DFT results

CaGa$_{4}$NiPd$_{2}$(10$\bar{1}$0) surface [R$\bar{3}$m, rhombohedral], slab thickness = 4.8 Å by HISS → work function 4.08 eV
Al$_{2}$Ti [P2/m, monoclinic] by HSE06 → density of states within about 0.4 eV of the Fermi level 0.322 states/eV per atom
In6GaBi2 [C2/m], (110) surface, 9.3 Å film by r2SCAN+D4+SOC → density of states within about 0.2 eV of the Fermi level 0.419 states/eV per atom
CsHS [I4/m], (101) surface, 12.0 Å film by HSE06 → surface energy 0.15 J/m²